Computed values

DD-PBE0 on HSE06 geometries predicts that N on O's site next to N on O's site in HfZrO4 in Pc (polar orthorhombic phase, Hf and Zr in alternate (001) planes, charge +3, spin 1/2, on the O site with 2 Hf and 1 Zr at a mean 2.11 Å and the O site with 2 Hf and 2 Zr at a mean 2.19 Å, about C1 symmetry, nucleus: Zr with 5 O at 1.97 to 2.20 Å and 2 N at 2.26 to 2.42 Å, 2.42 Å from the atom with the most spin) (remark: the isotropic part lacks core polarization) has an axial ⁹¹Zr hyperfine coupling b (A∥ = a + 2b) of -7.77 MHz.
HSE06 hybrid DFT predicts that titanium on the zirconium site complexed with carbon on the oxygen site in monoclinic ZrO₂ (charge -1, spin 1/2, on the O site with 4 Zr at a mean 2.21 Å, about C1 symmetry, nucleus: Zr with 6 O at 2.04 to 2.32 Å and 1 C at 2.26 Å, 2.26 Å from the atom with the most spin) (remark: hardly checked against measurements for such a metal; this charge is never the stable one; the isotropic part lacks core polarization) has an axial ⁹¹Zr hyperfine coupling b (A∥ = a + 2b) of -5.38 MHz.